4H-SiC (P63mc), vanadium (V, which isn't a vacancy) on Si's site next to interstitial C, 4H polytype, charge +2, spin 1/2, on the quasi-cubic site of Si, about Cs symmetry by r²SCAN on HSE06 geometries => net unpaired spin on all carbon atoms combined 0.51 electrons, net unpaired spin on all silicon atoms combined 0.16 electrons, net unpaired spin on all vanadium atoms combined 0.33 electrons